First-principles data

Hf5Zn3(110) (#123), film thickness 4.5 Å | DFT (PBEsol) | surface energy σ 2.0 J/m²
silver cadmium iodide (Ag2CdI4) (#121), (101) slab, film thickness 11.3 Å | HSE06 hybrid DFT | surface energy σ 0.1 J/m²